compound	case	theory	remark	result
amorphous HfO$_2$ film surface with an areal OH density of 6.7/nm²	reaction O-H* + HfCp2Me2 → O-Hf(C5H5)2Me* + CH4 (HfCp2Me2 = bis(cyclopentadienyl)dimethylhafnium) at a full inhibitor layer of trimethoxy(propyl)silane (bound by Si(nPr)(OMe)3 + H* → SiC5H13O2* + CH4O; 2.5 per nm²), less one molecule per cell,, in-plane cell area 1.19 nm², pressure of the gas 10 Pa	transition-state theory on optB88-vdW//r²SCAN+rVV10	not checked against measurements; one patch of a glass that a learned potential made; with estimated vibrations	log10 of the net rate per site in s⁻¹ at 150 °C, ignoring competing reactions -4.6; log10 of the net rate per site in s⁻¹ at 250 °C, ignoring competing reactions -3.8; log10 of the net rate per site in s⁻¹ at 350 °C, ignoring competing reactions -3.6
exit-channel complex of the gas-phase CH$_3$CH$_2$OH + Si(O)(OSiH$_3$)$_3$ → CH$_2$CH$_2$OH + Si(OH)(OSiH$_3$)$_3$ reaction	doublet; second reactant: a molecular model of a non-bridging oxygen, which is an Si-O radical; surface modeled: silica	ωB97X-D3(BJ)	-	C–H distance (bond broken in the reaction) 3.50 angstrom; Mayer bond index of the C-H bond that the reaction cleaves 0.00; separation of the oxygen and hydrogen atoms between which the reaction forms a bond 0.98 angstrom; MBO of the O–H bond that forms in the reaction 0.90